Computed values

PET-OMAD-S (machine-learned potential) predicts that a sheet of SnGeBi4Te8 (+2% uniaxial strain in its plane, at right angles to a shortest lattice vector) has a strain-induced change in total energy of 1.415 meV atom⁻¹ and a uniaxial membrane stress (negative in compression) of 0.971 N/m.